Computed values

PBE0-D3(BJ)/SMD//B3LYP-D4 with no outer waters predicts that the aqueous conversion of [Ca(C6H5O7)(OH)(H2O)3]²⁻ (distorted capped trigonal prismatic, singlet, ligand bound by 1 alcohol OH and 2 carboxyl O, protonated at coordinated alcohol O) to [Ca(C6H5O7)(OH)(H2O)2]²⁻ (octahedral, singlet, ligand bound by 1 alcohol OH and 2 carboxyl O, protonated at coordinated alcohol O) (balanced by liquid water; ligand, in any protonation state: citrate) (remark: not checked against measurements) has a standard Gibbs energy difference (products − reactants) at 25 °C of 16.2 kJ mol⁻¹.
harmonic transition-state theory on r2SCAN+rVV10//rev-vdW-DF2 gives the reaction CCC* → C2* + C* on Al/Ru-terminated RuAl(110) (remark: the same calculation in rev-vdW-DF2 missed its lab check on barriers; the slab's lower magnetic state isn't used) a log10 k_fwd (s⁻¹) at 200 °C of 2.6, a log10 k_fwd (s⁻¹) at 300 °C of 4.4, a log10 k_fwd (s⁻¹) at 400 °C of 5.7 and a log10 of the reverse rate coefficient in s⁻¹ per surface site at 300 °C, for unit coverages of the reacting species of 0.7.